crystal	space group	theory	enthalpy of formation [eV per atom]	measured
monoclinic silver(II) oxide	C2/m, #12	r²SCAN+rVV10	-0.17	Ag2O2 (P21/c): formation enthalpy -24.3 kJ/mol, or -0.063 eV/atom (single crystal, 298 K)
orthorhombic RbTlP2Se6	Imm2, #44	r²SCAN+rVV10	-0.44	-